r²SCAN gives the (130) surface of BaCu3Al2 [Cmmm] a surface energy of 0.7 J/m2. r²SCAN+rVV10 predicts that a (111) slab of Sc3BO6 [No. 36] has a surface energy of 1.4 J/m2. r²SCAN+rVV10 gives a (001) slab of cesium sodium telluride (Cs3NaTe4) [No. 71] a surface energy of 0.2 J/m2. r²SCAN gives a (131) slab of magnesium cadmium oxide (Mg5CdO6) [No. 12] a surface energy of 1.0 J/m2. r²SCAN+rVV10 gives a (010) slab of lithium mercury tin selenide (Li2HgSnSe4) [No. 7] a surface energy of 0.3 J/m2. PBEsol predicts that a (110) slab of Ba3LaIn4 intermetallic [No. 123] has a surface energy of 0.6 J/m2. r²SCAN gives the (10-12) surface of NiAs-type MnSb [P63/mmc] a surface energy of 0.7 J/m2. PBEsol predicts that a (114) slab of La3Pd4Zn4 intermetallic [No. 71] has a surface energy of 1.1 J/m2.